Q: What does ωB97M-V//ωB97X-D3(BJ) give for the gas-phase dissociative electron attachment e⁻ + WO(OMe)2 → WO(OMe) + OCH3⁻ (remark: not checked against measurements)?
A: The E_th (thermochemical, 0 K) is 3.45 eV.

Task: estimate the PBE0-D3(BJ)//ωB97X-D3(BJ) result for gas-phase dissociative attachment (e + B(NH2)3 → NH2⁻ + B(NH2)2) (remark: not checked against measurements).
Answer: E_th (thermochemical, 0 K) 4.65 eV

Q: What does B2GP-PLYP-D3(BJ)//ωB97X-D3(BJ) give for the Co(CO)(PF3)⁺ + NO + 2e⁻ channel in electron ionization of gas-phase Co(CO)(NO)(PF3) (remark: not checked against measurements)?
A: The E_th (thermochemical, 0 K) is 8.34 eV.

Task: estimate the r²SCAN-D4//ωB97X-D3(BJ) result for gas-phase dissociative attachment (e + ZrF3(NH2) → NH2⁻ + ZrF3) (remark: not checked against measurements).
Answer: E_th (thermochemical, 0 K) 3.66 eV

Q: What does PBE0-D3(BJ)//ωB97X-D3(BJ) give for the gas-phase dissociative ionization e⁻ + thd → (CH3)3CC(O)CHCO + tBu⁺ + 2 e⁻ (parent molecule: the neutral radical of the 2,2,6,6-tetramethyl-3,5-heptanedionato ligand) (remark: not checked against measurements)?
A: The E_th (thermochemical, 0 K) is 7.57 eV.

Task: estimate the ωB97M-V//ωB97X-D3(BJ) result for the gas-phase dissociative electron attachment e⁻ + SiH2(NHtBu)2 → SiH(NHtBu)2⁻ + H (remark: not checked against measurements).
Answer: E_th (thermochemical, 0 K) 2.92 eV

Q: What does B2GP-PLYP-D3(BJ)//ωB97X-D3(BJ) give for dissociative electron ionisation of an isolated CFCl2Br molecule giving neutral CFCl2, Br⁺ and 2 outgoing electrons (remark: this method's mean absolute error is over its lab check's limit)?
A: The E_th (thermochemical, 0 K) is 14.11 eV.

Task: estimate the ωB97M-V//ωB97X-D3(BJ) result for the gas-phase dissociative ionization e⁻ + InMe2(acac) → InMe(acac)⁺ + CH3 + 2 e⁻ (acac: acetylacetonato) (remark: not checked against measurements).
Answer: E_th (thermochemical, 0 K) 8.60 eV

Task: estimate the B2GP-PLYP-D3(BJ)//ωB97X-D3(BJ) result for the gas-phase ion-pair formation e⁻ + Ti(CF3)(OMe)3 → Ti(CF3)(OMe)2⁺ (rearranged) + OCH3⁻ + e⁻ (remark: not checked against measurements).
Answer: E_th (thermochemical, 0 K) 8.61 eV

Task: estimate the r²SCAN-D4//ωB97X-D3(BJ) result for the gas-phase ion-pair formation e⁻ + Hf(MeCp) → Hf⁺ + MeCp⁻ + e⁻ (remark: not checked against measurements; an atom's spin-orbit lowering may be too small).
Answer: E_th (thermochemical, 0 K) 9.24 eV

Q: What does B2GP-PLYP-D3(BJ)//ωB97X-D3(BJ) give for the capture of a free electron by vapor-phase FeBr(CO) with dissociation to FeBr⁻ + CO (remark: not checked against measurements)?
A: The E_th (thermochemical, 0 K) is 0.32 eV.

Task: estimate the r²SCAN-D4//ωB97X-D3(BJ) result for the gas-phase dissociative electron attachment e⁻ + SnCl3(OiPr) → SnCl3⁻ + OiPr (remark: not checked against measurements).
Answer: E_th (thermochemical, 0 K) -1.06 eV

Task: estimate the ωB97M-V//ωB97X-D3(BJ) result for the gas-phase dissociative ionization e⁻ + NEtMe2 → (CH3)2NCHCH3 + H⁺ + 2 e⁻ (parent molecule: ethyldimethylamine).
Answer: E_th (thermochemical, 0 K) 17.29 eV

Task: estimate the r²SCAN-D4//ωB97X-D3(BJ) result for the gas-phase ion-pair formation e⁻ + ZnCl2(NCMe) → ZnCl2⁻ + MeCN⁺ + e⁻ (NCMe: acetonitrile) (remark: not checked against measurements).
Answer: E_th (thermochemical, 0 K) 11.12 eV

Task: estimate the r²SCAN-D4//ωB97X-D3(BJ) result for the gas-phase dissociative ionization e⁻ + i-C3F7I → CF3CFICF2⁺ + F + 2 e⁻ (parent molecule: heptafluoro-2-iodopropane).
Answer: E_th (thermochemical, 0 K) 13.29 eV

Q: What does PBE0-D3(BJ)//ωB97X-D3(BJ) give for the gas-phase dissociative ionization e⁻ + MoMeF → MoMe + F⁺ + 2 e⁻ (remark: not checked against measurements)?
A: The E_th (thermochemical, 0 K) is 22.46 eV.

Q: What does ωB97M-V//ωB97X-D3(BJ) give for the GeBr2I + I⁻ channel of DEA to gaseous GeBr2I2 (remark: not checked against measurements)?
A: The E_th (thermochemical, 0 K) is -0.66 eV.

Q: What does r²SCAN-D4//ωB97X-D3(BJ) give for the gas-phase dissociative electron attachment e⁻ + CCl2Br → CCl2⁻ + Br (remark: not checked against measurements)?
A: The E_th (thermochemical, 0 K) is 0.67 eV.

Task: estimate the PBE0-D3(BJ)//ωB97X-D3(BJ) result for the CHF2CHCF3 + F⁻ channel of DEA to gaseous CF3CHFCHF2 (parent molecule: 1,1,1,2,3,3-hexafluoropropane) (remark: not checked against measurements).
Answer: E_th (thermochemical, 0 K) 1.30 eV

Task: estimate the B2GP-PLYP-D3(BJ)//ωB97X-D3(BJ) result for the reaction AsClBr2(g) + e⁻ → AsBr2⁺(g) + Cl(g) + 2e⁻ (remark: not checked against measurements).
Answer: E_th (thermochemical, 0 K) 11.40 eV

Task: estimate the ωB97M-V//ωB97X-D3(BJ) result for the gas-phase dissociative electron attachment e⁻ + SeF6 → SeF5 + F⁻ (remark: not checked against measurements).
Answer: E_th (thermochemical, 0 K) 0.29 eV

Task: estimate the CCSD(T)//ωB97X-D3(BJ) result for the dissociative attachment of a free electron to TaO(OH) (gas phase, products Ta(OH)⁻ and O) (remark: not checked against measurements).
Answer: E_th (thermochemical, 0 K) 7.69 eV

Q: What does ωB97M-V//ωB97X-D3(BJ) give for the reaction SnH2(OH)2(g) + e⁻ → SnH(OH)2⁺(g) + H(g) + 2e⁻ (remark: not checked against measurements)?
A: The E_th (thermochemical, 0 K) is 10.73 eV.

Task: estimate the B2GP-PLYP-D3(BJ)//ωB97X-D3(BJ) result for the gas-phase dissociative ionization e⁻ + TiCl(OMe)2 → TiCl(OMe) + OCH3⁺ (rearranged) + 2 e⁻ (remark: not checked against measurements).
Answer: E_th (thermochemical, 0 K) 11.82 eV

Q: What does PBE0-D3(BJ)//ωB97X-D3(BJ) give for dissociative electron attachment to gas-phase Pt(OAc)2 yielding rearranged Pt(OAc)⁻ and OAc (remark: not checked against measurements)?
A: The E_th (thermochemical, 0 K) is 2.59 eV.

Task: estimate the PBE0-D3(BJ)//ωB97X-D3(BJ) result for the gas-phase dissociative electron attachment e⁻ + CoCp(NH3) → Co(NH3)⁻ (as loosely held pieces) + Cp (remark: not checked against measurements).
Answer: E_th (thermochemical, 0 K) 3.02 eV

Q: What does B2GP-PLYP-D3(BJ)//ωB97X-D3(BJ) give for the gas-phase dissociative electron attachment e⁻ + GeMeCl2 → GeCl2 + CH3⁻ (remark: not checked against measurements)?
A: The E_th (thermochemical, 0 K) is 1.29 eV.

Q: What does CCSD(T)//ωB97X-D3(BJ) give for the gas-phase dissociative electron attachment e⁻ + SiMe2Cl2 → SiMeCl2⁻ + CH3 (remark: not checked against measurements)?
A: The E_th (thermochemical, 0 K) is 1.77 eV.

Task: estimate the PBE0-D3(BJ)//ωB97X-D3(BJ) result for the gas-phase ion-pair formation e⁻ + BF3(SMe2) → BF2(SMe2)⁺ + F⁻ + e⁻ (remark: not checked against measurements).
Answer: E_th (thermochemical, 0 K) 9.06 eV

Q: What does CCSD(T)//ωB97X-D3(BJ) give for the gas-phase dissociative ionization e⁻ + SiH2(NMe3) → SiH(NMe3)⁺ + H + 2 e⁻ (remark: not checked against measurements)?
A: The E_th (thermochemical, 0 K) is 9.24 eV.

Q: What does PBE0-D3(BJ)//ωB97X-D3(BJ) give for dissociative electron ionisation of an isolated OsOCl4 molecule giving neutral OsCl4, O⁺ and 2 outgoing electrons (remark: not checked against measurements; a ground state's spin is unsure)?
A: The E_th (thermochemical, 0 K) is 18.32 eV.

Q: What does CCSD(T)//ωB97X-D3(BJ) give for the gas-phase dissociative electron attachment e⁻ + BMe2(SMe) → BMe2⁻ + SMe (remark: not checked against measurements)?
A: The E_th (thermochemical, 0 K) is 4.42 eV.